Relaxed structures from a DFT study of ScBr3 adsorbed on Al/Sc-terminated Al3Sc(111) precovered with 10.3 Sc per nm²

They can include metastable forms and reference structures, such as a clean host or a free molecule. Learned potentials proposed many of the starting structures, and made any amorphous part.

A slab (Al48Br3Sc29, net moment 0.4 μB), relaxed in rev-vdW-DF2 with the first 32 atoms held:
80
Lattice="11.5808 0 0 -5.7904 10.0292 0 0 0 27.5" pbc="T T F"
Sc 0 0 6
Al 2.895 0 6
Sc 5.79 0 6
Al 8.686 0 6
Al -1.448 2.507 6
Al 1.448 2.507 6
Al 4.343 2.507 6
Al 7.238 2.507 6
Sc -2.895 5.015 6
Al 0 5.015 6
Sc 2.895 5.015 6
Al 5.79 5.015 6
Al -4.343 7.522 6
Al -1.448 7.522 6
Al 1.448 7.522 6
Al 4.343 7.522 6
Al 1.448 0.836 8.364
Al 4.343 0.836 8.364
Al 7.238 0.836 8.364
Al 10.133 0.836 8.364
Sc 0 3.343 8.364
Al 2.895 3.343 8.364
Sc 5.79 3.343 8.364
Al 8.686 3.343 8.364
Al -1.448 5.85 8.364
Al 1.448 5.85 8.364
Al 4.343 5.85 8.364
Al 7.238 5.85 8.364
Sc -2.895 8.358 8.364
Al 0 8.358 8.364
Sc 2.895 8.358 8.364
Al 5.79 8.358 8.364
Sc 2.89 1.675 10.746
Sc 8.681 1.678 10.729
Al -1.445 4.178 10.739
Al 4.331 4.194 10.748
Al 7.225 4.177 10.741
Al -2.9 6.698 10.741
Sc -0.007 6.687 10.729
Sc 5.789 6.687 10.728
Al -4.362 9.196 10.748
Al -0.01 1.664 10.752
Al 5.791 1.664 10.751
Al 1.449 4.192 10.752
Al 2.892 6.686 10.77
Al -1.441 9.196 10.75
Al 1.44 9.198 10.765
Al 4.341 9.197 10.77
Al 1.351 2.563 13.026
Al 4.426 2.566 13.026
Al -2.905 9.928 13.025
Al -1.424 2.548 13.1
Al 7.202 2.545 13.099
Al -0.024 4.974 13.1
Al 5.797 4.975 13.103
Sc 8.676 5.02 13.055
Al -4.305 7.535 13.102
Al -1.498 7.535 13.098
Al 4.297 7.548 13.09
Al 1.482 7.552 13.09
Al 2.886 9.985 13.09
Sc -0.006 0.009 13.201
Sc 5.775 0.009 13.197
Sc 2.884 5.015 13.201
Sc 2.892 1.673 15.19
Sc 8.684 1.65 15.426
Sc 0.017 6.698 15.426
Sc 5.766 6.7 15.432
Sc 0.048 3.315 15.491
Sc 5.735 3.313 15.492
Sc -2.897 8.42 15.49
Sc 2.891 8.36 15.467
Sc 8.677 5.018 16.003
Sc 0.263 0.15 16.38
Sc 5.537 0.147 16.375
Sc 2.898 4.713 16.38
Sc 2.899 1.672 18.081
Br 0.73 0.424 18.959
Br 5.07 0.426 18.953
Br 2.902 4.174 18.959

A slab (Al48Br3Sc29), relaxed in rev-vdW-DF2 with the first 32 atoms held:
80
Lattice="11.5808 0 0 -5.7904 10.0292 0 0 0 27.5" pbc="T T F"
Sc 0 0 6
Al 2.895 0 6
Sc 5.79 0 6
Al 8.686 0 6
Al -1.448 2.507 6
Al 1.448 2.507 6
Al 4.343 2.507 6
Al 7.238 2.507 6
Sc -2.895 5.015 6
Al 0 5.015 6
Sc 2.895 5.015 6
Al 5.79 5.015 6
Al -4.343 7.522 6
Al -1.448 7.522 6
Al 1.448 7.522 6
Al 4.343 7.522 6
Al 1.448 0.836 8.364
Al 4.343 0.836 8.364
Al 7.238 0.836 8.364
Al 10.133 0.836 8.364
Sc 0 3.343 8.364
Al 2.895 3.343 8.364
Sc 5.79 3.343 8.364
Al 8.686 3.343 8.364
Al -1.448 5.85 8.364
Al 1.448 5.85 8.364
Al 4.343 5.85 8.364
Al 7.238 5.85 8.364
Sc -2.895 8.358 8.364
Al 0 8.358 8.364
Sc 2.895 8.358 8.364
Al 5.79 8.358 8.364
Al -0.005 1.684 10.741
Sc 2.889 1.672 10.743
Sc 8.681 1.675 10.733
Al -1.464 4.185 10.748
Al 1.448 4.178 10.745
Al -2.902 6.681 10.746
Sc 0 6.687 10.742
Al 2.895 6.686 10.744
Sc 5.786 6.689 10.734
Al -4.339 9.195 10.745
Al 1.437 9.202 10.745
Al 4.335 9.195 10.738
Al 5.786 1.67 10.767
Al 4.34 4.177 10.752
Al 7.237 4.183 10.766
Al -1.444 9.204 10.751
Al -1.52 7.568 13.022
Sc 11.565 0.018 13.059
Al -1.421 2.536 13.097
Al 1.392 2.533 13.106
Al 4.371 2.526 13.111
Al 7.184 2.536 13.106
Al -0.007 4.935 13.053
Sc 2.885 5.025 13.121
Al 5.776 4.957 13.086
Al -4.319 7.57 13.095
Al 1.514 7.556 13.072
Al 4.305 7.559 13.093
Al -2.91 9.979 13.129
Al 2.902 9.98 13.082
Sc -2.905 5.04 13.177
Sc 0.007 10.017 13.166
Sc -0.068 6.679 15.281
Sc 8.67 1.646 15.429
Sc 2.868 1.69 15.449
Sc 5.796 6.646 15.414
Sc -0.041 3.354 15.497
Sc 5.759 3.352 15.489
Sc -2.818 8.248 15.48
Sc 2.902 8.383 15.467
Sc -5.759 9.992 16.005
Sc 2.814 4.955 16.122
Sc -2.775 5.067 16.331
Sc -0.214 10.007 16.287
Br 1.844 7.029 17.697
Sc -0.907 7.08 18.108
Br -0.653 9.601 18.884
Br -2.52 5.239 19.006

A slab (Al48Br3Sc29, net moment 0.4 μB), relaxed in rev-vdW-DF2 with the first 32 atoms held:
80
Lattice="11.5808 0 0 -5.7904 10.0292 0 0 0 27.5" pbc="T T F"
Sc 0 0 6
Al 2.895 0 6
Sc 5.79 0 6
Al 8.686 0 6
Al -1.448 2.507 6
Al 1.448 2.507 6
Al 4.343 2.507 6
Al 7.238 2.507 6
Sc -2.895 5.015 6
Al 0 5.015 6
Sc 2.895 5.015 6
Al 5.79 5.015 6
Al -4.343 7.522 6
Al -1.448 7.522 6
Al 1.448 7.522 6
Al 4.343 7.522 6
Al 1.448 0.836 8.364
Al 4.343 0.836 8.364
Al 7.238 0.836 8.364
Al 10.133 0.836 8.364
Sc 0 3.343 8.364
Al 2.895 3.343 8.364
Sc 5.79 3.343 8.364
Al 8.686 3.343 8.364
Al -1.448 5.85 8.364
Al 1.448 5.85 8.364
Al 4.343 5.85 8.364
Al 7.238 5.85 8.364
Sc -2.895 8.358 8.364
Al 0 8.358 8.364
Sc 2.895 8.358 8.364
Al 5.79 8.358 8.364
Al -0.005 1.683 10.74
Sc 2.888 1.672 10.729
Sc 8.684 1.672 10.728
Al -1.467 4.181 10.748
Sc -0.005 6.689 10.746
Sc 5.786 6.692 10.729
Al -4.341 9.192 10.738
Al 1.436 9.209 10.748
Al 4.33 9.191 10.74
Al 5.787 1.671 10.77
Al 1.454 4.181 10.751
Al 4.335 4.183 10.766
Al 7.236 4.182 10.77
Al -2.906 6.678 10.752
Al 2.896 6.678 10.751
Al -1.446 9.207 10.752
Al -0.01 4.913 13.025
Al -1.544 7.578 13.026
Al 1.53 7.581 13.026
Sc 11.571 0.005 13.053
Al -1.41 2.52 13.103
Al 1.397 2.519 13.1
Al 4.377 2.537 13.092
Al 7.192 2.534 13.092
Al 5.781 4.97 13.092
Al -4.32 7.563 13.101
Al 4.306 7.56 13.099
Al -2.92 9.989 13.102
Al 2.902 9.99 13.103
Sc 5.779 0 13.201
Sc -2.901 5.024 13.201
Sc 2.879 5.023 13.197
Sc -0.004 6.687 15.189
Sc 2.913 1.683 15.429
Sc 8.662 1.685 15.434
Sc 5.789 6.666 15.428
Sc 5.785 3.346 15.469
Sc -0.001 3.405 15.493
Sc -2.848 8.329 15.493
Sc 2.841 8.328 15.493
Sc 11.575 0.006 16
Sc -2.63 5.164 16.379
Sc 2.64 5.161 16.374
Sc 0.002 9.723 16.38
Sc 0.003 6.682 18.084
Br -2.16 5.427 18.959
Br 2.168 5.427 18.953
Br 0.002 9.182 18.96

A slab (Al48Br3Sc29), relaxed in rev-vdW-DF2 with the first 32 atoms held:
80
Lattice="11.5808 0 0 -5.7904 10.0292 0 0 0 27.5" pbc="T T F"
Sc 0 0 6
Al 2.895 0 6
Sc 5.79 0 6
Al 8.686 0 6
Al -1.448 2.507 6
Al 1.448 2.507 6
Al 4.343 2.507 6
Al 7.238 2.507 6
Sc -2.895 5.015 6
Al 0 5.015 6
Sc 2.895 5.015 6
Al 5.79 5.015 6
Al -4.343 7.522 6
Al -1.448 7.522 6
Al 1.448 7.522 6
Al 4.343 7.522 6
Al 1.448 0.836 8.364
Al 4.343 0.836 8.364
Al 7.238 0.836 8.364
Al 10.133 0.836 8.364
Sc 0 3.343 8.364
Al 2.895 3.343 8.364
Sc 5.79 3.343 8.364
Al 8.686 3.343 8.364
Al -1.448 5.85 8.364
Al 1.448 5.85 8.364
Al 4.343 5.85 8.364
Al 7.238 5.85 8.364
Sc -2.895 8.358 8.364
Al 0 8.358 8.364
Sc 2.895 8.358 8.364
Al 5.79 8.358 8.364
Sc 2.889 1.676 10.737
Al 5.777 1.664 10.746
Sc 8.683 1.678 10.742
Al -1.45 4.191 10.736
Al 1.44 4.178 10.746
Al 4.338 4.178 10.742
Al 7.234 4.19 10.739
Sc -0.002 6.689 10.735
Al 2.89 6.696 10.75
Sc 5.781 6.686 10.738
Al 1.427 9.197 10.747
Al 4.352 9.194 10.749
Al 0.003 1.661 10.752
Al -2.9 6.693 10.755
Al -4.353 9.198 10.764
Al -1.452 9.2 10.768
Al -1.359 2.565 13.028
Al 7.146 2.568 13.012
Al 2.881 9.934 13.01
Al 1.404 2.542 13.122
Al 4.364 2.547 13.104
Al 0.009 4.975 13.095
Sc 2.89 5.023 13.077
Al 5.776 4.962 13.099
Sc 8.685 5.011 13.125
Al -4.299 7.544 13.091
Al 1.487 7.544 13.12
Al 4.287 7.53 13.118
Al -1.499 7.556 13.089
Al -2.909 9.985 13.104
Sc 5.785 0.02 13.19
Sc 5.764 10.016 13.197
Sc 8.674 1.676 15.17
Sc 2.896 1.654 15.447
Sc -0.053 6.688 15.423
Sc 5.839 6.664 15.421
Sc 5.839 3.279 15.486
Sc -0.068 3.363 15.507
Sc -2.904 8.353 15.477
Sc 2.89 8.494 15.477
Sc 2.841 4.97 16.045
Sc 8.661 4.782 16.138
Sc 5.984 0.109 16.337
Sc 11.403 0.294 16.322
Br 4.042 6.97 17.509
Sc 8.673 1.507 17.966
Br 6.507 0.358 18.932
Br 10.966 0.643 18.929
